First-principles data

According to r2SCAN, Ta1 Ti3 in I4/mmm has a K0 of 133 GPa.
According to HSE06+D3(BJ), C8H6Se2 in P21/c has a calculated band-gap energy of 3.2 eV.